Within HSE06, L21 InMnPd2 ((001) biaxial strain, ε = -1.5%) is found to have a volume of 16.5 Å³ per atom.
Within SevenNet-l3i5+D3(BJ) (machine-learned potential), CuO6Sc3 (P-1) is found to have a volume of 11.0 Å³ per atom.